First-principles data

| crystal | case | method | Ga-Cl distance (center to ligand) [Å] | Ga-N distance (center to ligand) [Å] | Cl-Ga-Cl angle [degrees] | smallest Cl-Ga-N angle [degrees] | largest Cl-Ga-N angle [degrees] | N-Ga-N angle [degrees] |
|---|---|---|---|---|---|---|---|---|
| gaseous GaCl2(iPr-amd) | name: dichloro(N,N'-diisopropylacetamidinato)gallium | ωB97X-D3(BJ) | 2.149 | 1.966 | 115 | 115 | 117 | 68 |